Calculations on a neutral indium vacancy defect (VIn) (3-fold site) in In2NAs (R3m) (biaxial ε∥ = -2%, (0001) plane in the ordered lattice's basis, cell size 28 atoms, μi at pure-element values) with PBE+D3 (remark: doubtful: it includes the strain energy of another functional's geometry) yield a defect formation enthalpy ΔHf of 2.27 eV. With PBE, we obtain for the (11-20) In5NP2As2 surface (R3m) (4.2 Å thick film) a mean nearest-neighbor separation of 2.413 Å, a vertical distance between the film's topmost and bottommost nuclei of 3.003 Å and a minimum atomic pair distance r_min of 2.093 Å. With MACE-MPA-0 (machine-learned potential), we obtain for ordered InP0.75Sb0.25 (I-42m) a stiffness matrix element C44 of 33.19 GPa, a ν_VRH of 0.322, an empirical Vickers hardness estimate of 3.621 GPa, a longitudinal sound velocity vl (polycrystalline) of 4.329 km s⁻¹, a polycrystalline shear wave velocity of 2.216 km s⁻¹ and a Debye characteristic temperature from elastic data of 241.6 K. Calculations on the (111) fluorite-type strontium fluoride surface (10.1 Å thick film) with rSCAN yield an ionization energy of 8.15 eV. In experiments on SrF2 (Fm-3m), the ionisation energy is 10.96 eV (printed as work function, Fermi energy plus half the gap).